First-principles data

We ran r2SCAN+rVV10 on HgTl2S (#166) (no spin) and found that its compression modulus is 17 GPa.